Simulation summary

perovskite SrTiO3 with 6 Ca for Sr and 6 Hf for Ti in 8 formula units (one quasi-random cell, stress-free, space group P1) was studied in r2SCAN+rVV10 (remark: not checked against measurements), where its mean bond length of Sr equals 2.587 Å, its shortest bond of Sr equals 2.411 Å, its effective coordination number of Sr equals 7.4, its largest displacement of Sr from its ideal site equals 0.17 Å, its mean bond length of Ca equals 2.476 Å and its shortest bond of Ca equals 2.320 Å.